First-principles data

rhombohedral C2 Ge1 Si1 in R3m by GGA-PBEsol => theoretical smallest direct gap 2.617 eV
orthorhombic Al2 B2 N3 P1 in Pmm2, external pressure of 0.5 GPa by LDA => theoretical smallest direct gap 1.922 eV
KScCd2F8 in Cm, -0.75% uniaxial strain along [010] by rev-vdW-DF2 => theoretical smallest direct gap 3.550 eV
trigonal Mo1 S3 Se1 W1 in P3m1, (0001)-plane biaxial strain: -1% by GFN1-xTB (tight binding) => theoretical smallest direct gap 1.724 eV